Q: What does DFT (PBEsol) give for Mg substituting for Hf in cotunnite HfO2 (space group Pnma) (1 in 8)?
A: The substitution energy is 7.0 eV.